Computed values

amorphous InGaZnO4 of low density (5.24 g/cm³), Ga atom (bonded to 4 O; 3.15 Å from the defect) at interstitial H (charge +1; as a hydroxyl; nearest metals Ga at 2.4 Å, Ga at 2.5 Å, Zn at 2.9 Å, Zn at 3.1 Å and Ga at 3.2 Å) / r²SCAN (remark: such values missed their lab check; a learned potential made the glass) / nuclear quadrupole coupling constant C_Q of ⁷¹Ga 9.6 MHz / asymmetry parameter of the nuclear quadrupole interaction 0.67